Calculations on Nb4TeS in Imma with r2SCAN+D3(BJ) yield a V/N of 20 Å^3/atom. With PBEsol, we obtain for Ga2AlBP4 in R3m (-2.25% biaxial (11-20) strain at constant perpendicular cell length) (remark: doubtful) a mean clamped-ion dielectric constant of 10.06 and a n_∞ (orientational average) of 3.172.